When neutral antisite tin on the tantalum sublattice (Sn_Ta) (site 2 of 2) in Ta3Sn (P4/mmm) (supercell of 32 atoms) is calculated with DFT-r2SCAN, the mean outward shift of the defect site's first shell of neighbours is 0.025 Å and the largest shift of a host atom is 0.095 Å.
When a neutral vacancy on the tin sublattice (V_Sn) (next to 9 Mg and 3 Sn) in Mg4Sn3 (Immm) (supercell of 35 atoms) is calculated with DFT-r2SCAN, the mean outward shift of the defect site's first shell of neighbours is -0.058 Å and the largest shift of a host atom is 0.213 Å.